First-principles data

crystal	symmetry	theory	net magnetic moment μ [μ_B/atom]
Ba3Al2P4	Pnma	r2SCAN	0.00
chalcopyrite GaCuSe2	I-42d, No. 122	r2SCAN+rVV10	0.00